S₂SnTaTe₂, ultrathin sheet; DFT (PBEsol); electron work function 4.93 eV
C, sheet; HSE06 hybrid DFT (remark: doubtful); electron work function 4.28 eV